| compound | symmetry | case | theory | remark | surface formation energy [J m-2] | experiment |
|---|---|---|---|---|---|---|
| (11-20) Pb2SSe surface | R3m, rhombohedral | 6.3 Å film | DFT (LDA) | - | 0.61 | - |
| (11-20) LuGaO3 surface | R3c, rhombohedral | 8.1 Å film | DFT-PBE | - | 1.03 | - |
| (001) ZnTa2O6 surface | C2, monoclinic | 5.8 Å film | PET-OMAD-S+D3(BJ) (machine-learned potential) | - | 1.63 | - |
| HfC | P63mc | (11-20) surface, 3.8 Å film | MACE-MPA-0+D3(BJ) (machine-learned potential) | - | 2.18 | HfC (phase not stated): mean surface energy 1.825 J/m² (1773 K, multiphase equilibrium) |
| (001) Co2GeSi surface | P21, monoclinic | 13.7 Å film | DFT-PBEsol | doubtful: it includes the strain energy of another functional's geometry | 2.23 | - |
| Fe3Si | Fm-3m | (110) surface, 9.9 Å film | DFT (LDA) | doubtful: it includes the strain energy of another functional's geometry | 2.88 | - |
| Ti2VMoN2 | Imm2 | (100) surface, 8.0 Å film | DFT-PBEsol | - | 2.10 | - |
| (110) CsCl-type RhAl surface | - | 12.7 Å film | DFT-PBEsol | doubtful: it includes the strain energy of another functional's geometry | 2.09 | - |
| (010) orthorhombic Mo2C surface | - | 6.1 Å film | BLYP | doubtful: it includes the strain energy of another functional's geometry | 2.43 | - |
| CoNiGeSi | P21/m | (001) surface, 11.7 Å film | PET-OMat-S (machine-learned potential) | - | 1.42 | - |
| (001) K3Cl2Br surface | Immm, orthorhombic | 6.9 Å film | PBE+D3(BJ) | - | 0.47 | - |
| (101) RhPb2 surface | I4/mcm, tetragonal | 6.6 Å film | PET-OMAD-S (machine-learned potential) | - | 0.69 | - |
| (100) polar orthorhombic HfO2 surface | Pca21, orthorhombic | 7.8 Å film | r2SCAN+rVV10 | doubtful: it includes the strain energy of another functional's geometry | 1.80 | - |
| (010) Ta3WMo2 surface | Amm2, orthorhombic | 8.0 Å film | EAM (force field) | - | 2.52 | - |
| (010) Cd3Zn2Se4Te surface | Cm, monoclinic | 8.6 Å film | Stillinger-Weber (force field) | - | 0.78 | - |
| PdAg3 | I4/mmm | (100) surface, 8.2 Å film | revPBE | doubtful: it includes the strain energy of another functional's geometry | 0.81 | - |
| (11-20) Al2NP surface | P3m1, trigonal | 6.9 Å film | PBE+D3(BJ) | - | 0.78 | - |
| (11-20) CdZnTe2 surface | P3m1, trigonal | 6.8 Å film | DFT-PBE | - | 0.18 | - |
| (100) IrPdSi2 surface | Pmn21, orthorhombic | 3.5 Å film | DFT-r2SCAN | doubtful: it includes the strain energy of another functional's geometry | 1.52 | - |
| (100) LaPd2Sb2 surface | P4/nmm, tetragonal | 4.6 Å film | PET-OMAD-S (machine-learned potential) | - | 0.67 | - |
| (11-20) GeMg2Se3 surface | P-3m1, trigonal | 3.9 Å film | DFT-PBE | - | 0.24 | - |
| (101) ThCr2Si2-type LaCo2P2 surface | - | 7.1 Å film | DFT-PBE | doubtful: it includes the strain energy of another functional's geometry | 1.25 | - |
| PbGe | F-43m | (110) surface, 11.4 Å film | PET-OMat-S (machine-learned potential) | - | 0.46 | - |
| (001) B1 ZnO surface | - | 6.4 Å film | PW91 | doubtful: it includes the strain energy of another functional's geometry | 0.52 | - |